formula	symmetry	method	magnetic moment [μB/atom]
B2 rubidium iodide	-	r2SCAN+rVV10	0.00
KMg4P3	R-3m	r2SCAN	0.00
Ag16Mg7SnGe8Se32	P-4	HSEsol	0.00
SnGe2O6	P4_2/mnm	HSE06	0.00
Mg2SbN3	C2/m	r2SCAN	0.00
Y2O(O2)2	P1	r2SCAN+rVV10	0.00
AcSn3	P6_3/mmc	r2SCAN	0.00
OsGe2	C2/m	LDA	0.00